First-principles data

Hf3Mn2In (Cmmm) / HISS (remark: doubtful: a missing or small moment may come from starting with too little spin, or none) / lowest Γ-point phonon frequency excluding acoustic modes (imaginary reported as negative) 72.98 cm-1